Calculated properties

Crystal; Space group; System; Theory; Remark; Result
Hf3AlCN; P-3m1; neutral Hf interstitial, 48-atom cell; BEEF-vdW; -; density of states within about 0.4 eV of the Fermi level 0.352 states/eV per atom
IrRh2Zn; I4/mmm; Ni at the Ir position, 1 in 8; r2SCAN; -; density of states within about 0.4 eV of the Fermi level 0.793 states/eV per atom
Ti2Ta5Nb; I4/mmm; -; HISS; -; density of states within about 0.4 eV of the Fermi level 1.183 states/eV per atom
2H-NbSe2; -; As at the Se position, 1 in 16; LDA; doubtful: the cells may differ in a second way, such as a distortion that only some of them made, so their differences needn't come from the stated change; density of states within about 0.4 eV of the Fermi level 0.728 states/eV per atom
Ta4WRu3; I4/mmm; -; HISS; -; density of states within about 0.4 eV of the Fermi level 0.466 states/eV per atom
Ta3Sn; P4/mmm; As at the Sn position, 1 in 8; r²SCAN+rVV10; -; density of states within about 0.4 eV of the Fermi level 0.644 states/eV per atom
V4AuSiC2; P-6m2; neutral C-on-Si antisite, 32-atom cell; r2SCAN; -; density of states within about 0.4 eV of the Fermi level 0.647 states/eV per atom
Bi2Te3-type In2Te3; -; -; LDA; -; density of states within about 0.4 eV of the Fermi level 0.382 states/eV per atom
PdZrMoSe6; Cm; -; r²SCAN+rVV10; -; density of states within about 0.4 eV of the Fermi level 0.259 states/eV per atom
Ba4CaSn3O12; Im-3m; neutral O vacancy (next to 1 Ca and 1 Sn), 40-atom cell; HSE06; -; density of states within about 0.4 eV of the Fermi level 0.554 states/eV per atom
NbMoS4; -; Al at the Mo position in a sheet, under +4% of biaxial strain in its plane, 25% Al; r²SCAN+rVV10; -; density of states within about 0.4 eV of the Fermi level 0.333 states/eV per atom
Pt2Pd3Cu; P4/mmm; -; r²SCAN+rVV10; -; density of states within about 0.4 eV of the Fermi level 1.270 states/eV per atom
C54-TiSi2; -; Pb at the Ti position, 1 in 12; HSE06; -; density of states within about 0.4 eV of the Fermi level 0.286 states/eV per atom
Zr4PtAg; P4/mmm; neutral Ag on the Zr site (14-fold site), 24-atom cell; r²SCAN+SOC; -; density of states within about 0.4 eV of the Fermi level 0.724 states/eV per atom
Ta5Pd2; I4/mmm; -; PBEsol; -; density of states within about 0.4 eV of the Fermi level 0.842 states/eV per atom
TiNb2Pt; P4_2/mmc; Pd at the Pt position, 1 in 8; SOGGA; -; density of states within about 0.4 eV of the Fermi level 0.878 states/eV per atom
rock-salt TaC; -; Al at the Ta position, 1 in 16; r²SCAN+SOC; -; density of states within about 0.4 eV of the Fermi level 0.311 states/eV per atom
Sr2NiCuP2; P-6m2; neutral P vacancy (next to 3 Cu), 24-atom cell; HSE06; doubtful; density of states within about 0.4 eV of the Fermi level 0.205 states/eV per atom
Nb2TiMoC4; I-4m2; Ag at the Mo position, 1 in 4; r2SCAN; -; density of states within about 0.4 eV of the Fermi level 0.399 states/eV per atom
BaInAuGe2; I4mm; Ga substituting for Ge, 1 in 10; HSE12s; -; density of states within about 0.4 eV of the Fermi level 0.331 states/eV per atom
Ti6N5; C2/m; -; HISS; -; density of states within about 0.4 eV of the Fermi level 0.331 states/eV per atom
hcp Al; -; -; LDA; -; density of states within about 0.4 eV of the Fermi level 0.415 states/eV per atom
Si4CGe3; Pmm2; -; r²SCAN+SOC; -; density of states within about 0.4 eV of the Fermi level 0.062 states/eV per atom
BaCu2Al3; Cmcm; neutral Ba vacancy, 24-atom cell; PBEsol; -; density of states within about 0.4 eV of the Fermi level 0.333 states/eV per atom
HfPtGa; P-62c; Sc at the Hf position, 1 in 12; HSE06; -; density of states within about 0.4 eV of the Fermi level 0.242 states/eV per atom
Ge7C; Pmm2; Al at the Ge position (site 1 of 5), 1 in 56; r²SCAN+rVV10; -; density of states within about 0.4 eV of the Fermi level 0.076 states/eV per atom
U3Bi4; I-43d; Sn at the Bi position, 6.25% Sn; LDA; -; "density of states within about 0.4 eV of the Fermi level 2.964 states/eV per atom; spin polarisation near the Fermi level 79.71 %; net spin moment of the cell 24.12 μB; largest spin moment on one atom 1.908 μB"
ordered Sn0.25Ge0.75; Cm; Bi at the Ge position (site 10 of 12), 1 in 36; OFR2; -; density of states within about 0.4 eV of the Fermi level 0.127 states/eV per atom
SnSTe; R3m; neutral Sn on the Te site (3-fold site), 24-atom cell; r²SCAN+SOC; -; density of states within about 0.4 eV of the Fermi level 0.335 states/eV per atom
Zr3Ni4Si4; Immm; -; HSE06; -; density of states within about 0.4 eV of the Fermi level 0.266 states/eV per atom
FePdP; P4/nmm; -; MVS; -; density of states within about 0.4 eV of the Fermi level 0.939 states/eV per atom
Nb3WMo4; P4/mmm; -; BLYP; -; density of states within about 0.4 eV of the Fermi level 0.601 states/eV per atom